DFT results

Q: What does LAK ΔSCF on r²SCAN geometries give for a metal with a share of the trapped electrons at interstitial H (charge -1; with two electrons trapped on metals) in amorphous InGaZnO4 (cooled at 270 K/ps) (remark: not checked against measurements; a learned potential made the glass; without the cell's charged background, about 0.2 eV higher per unit of positive charge; most sites may ionize in a larger cell; some sites include a lasting rearrangement of the glass; most sites are probably less stable than at charge +1)?
A: The mean Zn 2p core-level binding-energy shift over 7 Zn sites (relative to the Zn mean in the defect-free film) is -0.29 eV, the minimum Zn 2p core-level binding-energy shift over 7 Zn sites (relative to the Zn mean in the defect-free film) is -0.72 eV and the Zn 2p chemical shift with respect to the average Zn 2p binding energy in the defect-free film, highest of 7 sites where that atom is zinc is 0.35 eV.